aqueous conversion of [MoO3(C2H3O2)(OH)]²⁻ (distorted trigonal bipyramidal, singlet, ligand bound by 1 carboxyl O) to [MoO3(C2H3O2)(OH)(H2O)]²⁻ (octahedral, singlet, ligand bound by 1 carboxyl O), balanced by liquid water; ligand, in any protonation state: acetate | ωB97M-V/SMD//B3LYP-D4 with no outer waters (remark: not checked against measurements) | change in standard Gibbs free energy at 25 °C 19.4 kJ mol⁻¹
CHF3 on fully dehydroxylated α-quartz SiO2(0001), closed by siloxane bridges, molecular adsorption, coverage 0.70 nm⁻² | RPBE-D3//r2SCAN+rVV10 (remark: not checked against measurements) | adsorbate binding energy Eb (more negative = stronger binding) -0.22 eV